Computed values

diamond-structure Ge (Fd-3m) in which B replaces 1.85% of the atoms (N_B = 8.1×10²⁰ cm⁻³), regularly spaced neutral dopants, constrained to the pristine r2SCAN cell, no SO coupling, CBM assigned to the L point by LAK on r2SCAN geometries (remark: not checked against measurements) => energy of the conduction valley at Γ relative to the band edge (undoped host) 0.032 eV, change on doping in the energy of the conduction valley at Γ relative to the band edge -0.014 eV, energy of the conduction valley at 0.81 of the way from Γ to X relative to the band edge (undoped host) 0.300 eV, change on doping in the energy of the conduction valley at 0.81 of the way from Γ to X relative to the band edge 0.011 eV
Si–N bond rupture upon H3PO4 attack on the silicon nitride model compound Si(NHSiH3)(NH2)2-NHSiH3 in aqueous media, 3 extra explicit H2O, [etchant] = 1 M, associative pathway by LC-ωPBE-D3(BJ)/SMD//B3LYP-D4 (remark: this method missed its lab check) => Gibbs energy of the product complex relative to the separated reactants (25 °C) -57.2 kJ/mol
Al/Rh-terminated RhAl(110) surface with adsorbed CpAl(N(CH3)2)2 by rev-vdW-DF2 (remark: some starts fell apart, so it may be short-lived) => longest C-C bond length within the adsorbate 1.53 Å, Al-C bond length within the adsorbate 2.08 Å
gaseous PhNO2, name: nitrobenzene by ωB97M-V without VV10//ωB97X-D3(BJ) => dipole moment 4.52 D, mean static electronic polarizability 12.9 Å³
S-doped ferromagnetic Ni(111) (one Ni site substituted, 4.0 Å below the surface) by BEEF-vdW on rescaled rev-vdW-DF2 geometries (remark: the same calculation in rev-vdW-DF2 missed its lab check on pure metals) => substitution energy (S taken from gaseous H2S minus H2, Ni returned to ferromagnetic solid Ni) 0.60 eV
gas-phase DEA process e⁻ + Pt(OH) → Pt + OH⁻ by ωB97M-V//ωB97X-D3(BJ) (remark: not checked against measurements; a ground state's spin is unsure) => thermochemical threshold energy at 0 K 1.22 eV
gas-phase reaction HN(CH3)2 + Si(OCH3)(OSiH3)3 → CH3OH + Si(OSiH3)3(N(CH3)2), second reactant: a molecular model of a methoxy group; surface modeled: silica by transition-state theory with Eckart tunneling on PBE0-D3(BJ)//ωB97X-D3(BJ) (remark: not checked against measurements) => log10 of the rate constant in cm³ molecule⁻¹ s⁻¹ (100 °C, high-pressure limit) -30.2, log10 of the rate constant in cm³ molecule⁻¹ s⁻¹ (200 °C, high-pressure limit) -27.5, log10 of the rate constant in cm³ molecule⁻¹ s⁻¹ (300 °C, high-pressure limit) -25.6, log10 of the rate constant in cm³ molecule⁻¹ s⁻¹ (400 °C, high-pressure limit) -24.3
metal–insulator–metal stack of a-SiO2 between Mo(110) electrodes, with 1.8 more O atoms per nm² by DFT-r2SCAN (remark: one small model of the interface) => number of Bader electrons gained by the electrode per interface area -4.57 per nm²
Si (001) (2×1 phase, H-capped elsewhere), band of the Si-Cl stretch of Cl bonded to Si (mixed with the motion of the slab's own bonds; 2 modes per cell) at the reacting site after the step SiH2Cl2(g) → SiH2Cl* + Cl* (at the two atoms of one dimer (bare Si and bare Si)), cell area 2.4 nm² by rev-vdW-DF2 (remark: the product may have lower forms) => harmonic wavenumber (intensity-weighted mean) 515 cm-1
NH3 adsorbate on Ir(111) with an existing adlayer of 1.2 C5H4Me per nm², surface cell area 1.61 nm² by r2SCAN+rVV10//rev-vdW-DF2 (remark: the same calculation in rev-vdW-DF2 missed its lab check on clean surfaces) => adsorption energy (negative if bound) -1.24 eV
Hf0.5Zr0.5O2 in the polar orthorhombic Pca2_1 phase, +1% biaxial strain relative to the polar phase's (111) plane, lowest-energy orientation for this phase, one Hf16Zr16O64 SQS cell by DFT-r2SCAN (remark: not checked against measurements) => energy relative to the polar Pca21 film 0.0 meV per formula unit
amorphous Al2O3 surface with an OH density of 7.2 nm⁻², reaction Mo(CO)6 → Mo(CO)5* + CO at a full inhibitor layer of HCOOH (bound by HCOOH + OH* → CHO2* + H2O; 4.5 per nm²), less one molecule per cell,, 1.11 nm² periodic slab, gas held at 10 Pa by transition-state theory on r2SCAN+rVV10 (remark: not checked against measurements; one patch of a glass that a learned potential made; the slab has a lower form; with estimated vibrations) => log10 of the net rate per site in s⁻¹, ignoring competing reactions (150 °C) -10.3, log10 of the net rate per site in s⁻¹, ignoring competing reactions (250 °C) -8.3, log10 of the net rate per site in s⁻¹, ignoring competing reactions (350 °C) -6.9
zinc-blende Si0.5Ge0.5 in F-43m, interstitial Fe, alloy with ordered site occupancy, spin-only moment 3 μ_B at charge state +1, 2 μ_B at charge state 0 by DD-r2SCAN (remark: such values missed their lab check) => relaxation energy (charge +1, from the geometry of charge 0) 0.11 eV, Huang Rhys factor (charge +1, from the geometry of charge 0) 5.8, effective phonon energy (charge +1, along the +1/0 configuration coordinate) 20 meV, relaxation energy (charge 0, from the geometry of charge +1) 0.12 eV, Huang Rhys factor (charge 0, from the geometry of charge +1) 5.7, effective phonon energy (charge 0, along the +1/0 configuration coordinate) 20 meV
perovskite SrTiO3:Zn,Nb (1 Zn_Ti + 2 Nb_Ti per 8 f.u.), most stable configuration found, fully relaxed, P4 symmetry, pseudocubic a ≤ b ≤ c by DFT (LDA) (remark: not checked against measurements; functionals give different space groups) => lattice constant a 3.867 Å, lattice constant b 3.867 Å, lattice constant c 3.936 Å, volume per formula unit 58.86 Å³, mean bond angle at the anions that join octahedra 169.0 degrees
β-Ga2O3 (C2/m) with substitutional In_Ga at a concentration of 1.6×10²¹ cm⁻³ (4.17% of Ga sites), dopants: neutral and periodic, site neighbors: 6 O, lattice: undoped r2SCAN, site symmetry: m, SOC: off by DFT-r2SCAN (remark: not checked against measurements) => dopant scattering potential for electrons (rms matrix element times cell volume, between states 0.67 Å⁻¹ apart and 1.21 eV from the band edge) 3 eV Å³
Si2H6 adsorbate on a Si/Ti-terminated (131) slab of C54-type TiSi2 (bulk axes a < b < c) by detailed balance with unit sticking on RPBE//rev-vdW-DF2 (remark: the same calculation in rev-vdW-DF2 missed its lab check on binding energies) => log10 of the desorption rate constant in s⁻¹ (200 °C) 9.9, log10 of the desorption rate constant in s⁻¹ (300 °C) 11.1, log10 of the desorption rate constant in s⁻¹ (400 °C) 11.9
gaseous AsHF2, name: difluoroarsine by binary-encounter-Bethe (BEB) theory on Hartree-Fock orbitals with an ωB97M-V threshold (remark: not checked against measurements) => electron-impact ionization rate coefficient (Maxwellian electrons, kT = 2 eV) 5.8e-17 m³/s, electron-impact ionization rate coefficient (Maxwellian electrons, kT = 3 eV) 5.6e-16 m³/s, electron-impact ionization rate coefficient (Maxwellian electrons, kT = 5 eV) 4.4e-15 m³/s, electron-impact ionization rate coefficient (Maxwellian electrons, kT = 10 eV) 2.7e-14 m³/s
bare Ru(0001), HfCl4 adsorbed on a full inhibitor layer of pentanenitrile (bound by BuCN → C5H8N* + ½ H2; 2.5 per nm²), 1.57 nm² cell, gas at 10 Pa by transition-state theory on r2SCAN+rVV10 (remark: not checked against measurements; the inhibitors move aside, over an unknown barrier; with estimated vibrations) => log10 of the equilibrium fractional coverage by the intact molecule, ignoring reactions (250 °C) 0.0
nitrogen adsorption system on fcc copper (111) with one adsorbed atom per cell, surface area per cell: 89 Å² by DFT-r2SCAN (remark: not checked against measurements) => fraction of reflected electrons that keep their in-plane wavevector 0.43, fraction of electrons reflected into another band 0.00
gaseous MoCp2(OH)2, name: bis(cyclopentadienyl)dihydroxomolybdenum by ωB97X-D3(BJ) => zero-point energy 5.471 eV
4-atom W cluster on bare WC(0001), ending in W, without surface reaction by DFT-PBEsol (remark: the same calculation in r2SCAN+rVV10 missed its lab check) => energy of the heaped or upright form less the flat-lying form 1.65 eV
a-InGaZnO (In:Ga:Zn = 2:1:2), O atom (bonded to 2 In and 1 Zn; to 2 In and 2 Zn without the defect; 3.66 Å from the defect) at interstitial H (charge +1; as a hydroxyl; nearest metals In at 2.5 Å, Zn at 2.7 Å, In at 2.8 Å, Ga at 2.9 Å and In at 3.1 Å) by LAK on r2SCAN geometries (remark: such values missed their lab check; a learned potential made the glass) => quadrupole coupling C_Q of ¹⁷O 4.55 MHz
N on O's site in amorphous In-Zn oxide (In:Zn = 1:3), at an O site originally bonded to Zn at 1.98 Å, Zn at 2.03 Å, Zn at 2.04 Å, In at 2.06 Å, Fermi level at the conduction band minimum, against ½N2 and ½O2 by DD-PBE0 (remark: a learned potential made the glass; not checked against measurements, and a related check on crystals missed; a single hole may be bound too weakly; one site in one model) => formation energy (charge 0) 4.85 eV
gaseous Sn(EtCp)2 by ωB97M-V//PBE0-D3(BJ) => ground-state spin multiplicity 1